Simulation summary

(001) Ni2AlP surface [P21/c], 7.8 Å film by r2SCAN → mean density of states in a window of roughly ±0.2 eV centred on EF 0.576 states/eV per atom
Au2BrI, sheet by r2SCAN (remark: doubtful) → ionisation energy 5.04 eV
CSi2Ge [Pmn21] by r2SCAN → mean density of states in a window of roughly ±0.4 eV centred on EF 0.068 states/eV per atom, ΔE_mix vs. Pmmn CSi3 and Pmmn CGe3 5.886 meV per atom
tin(II) oxalate [C2/c], silicon at the carbon position, 1 in 12 by RS-DDH → theoretical max. energy gap near EF 4.197 eV, theoretical energy separation between the highest filled and lowest empty states 4.197 eV
Ca2Au4Ga3Sn [C222], Cu substituting for Au (site 3 of 3), 1 in 12 by PBEsol → mean density of states in a window of roughly ±0.4 eV centred on EF 0.398 states/eV per atom
stannite Cu2HgSiTe4 [I-42m], tungsten at the mercury position, 1 in 4 by r2SCAN → substitution energy E_sub 3.38 eV
(010) LuH2O2Cl surface [P21/m], 3.5 Å film by r2SCAN → conduction band minimum below the vacuum level 1.57 eV
Sc2CoAl8 [P4/mmm], neutral carbon at an interstitial site, 33-atom cell, from the pure elements by MACE-MPA-0 (machine-learned potential) → formation energy E_f 0.45 eV
Fr2WBr6 [Fm-3m] by BEEF-vdW → E_f -1.22 eV per atom
BaTiBi3 [P63/mmc] by PBEsol (remark: without LO-TO splitting) → ω_max(Γ) 232 1/cm
(100) NiAg2Cu4 surface [I4mm], 5.5 Å film by PBEsol (remark: doubtful: the cells may differ in a second way, such as a distortion that only some of them made, so their differences needn't come from the stated change) → electron work function 4.56 eV
NbMoN2 [P63/mmc] by PET-MAD-S 1.6 (machine-learned potential) → volume 10.5 Å³/atom
(100) Fe5Co4Ge surface [C2/m], 17.2 Å film by PBEsol → E_surf 3.08 J/m^2
SnPtS2Te2 [P3m1], Cl substituting for S (site 1 of 2), 1 in 8 by r2SCAN+D3(BJ) → mean density of states in a window of roughly ±0.4 eV centred on EF 0.352 states/eV per atom
HfTiB4 [I-4m2], (100) surface, 6.4 Å film by LDA → theoretical E_gap 0.00 eV
(010) In3Ga2P4Sb surface [Cm], 6.2 Å film by HSE06 → theoretical minimum direct band gap 1.280 eV